Calculated properties

At the HISS+SOC level, ZnGa2GeO6 [R3] shows a minimum optical phonon frequency ω_min at the Γ point (imaginary modes negative) of 127.7 cm^-1. At the HSE06 level, CsNa2Bi [Pmmn] (-1.5% uniaxial strain along [010]) shows a cell parameter a of 5.515 Å, a length of lattice vector b of 7.539 Å, a c-axis length of 7.954 Å, a crystal density of 3.895 g/cc, an avg. NN distance r_NN of 3.445 Å and a minimum distance from Na to its nearest neighbors of 3.229 Å.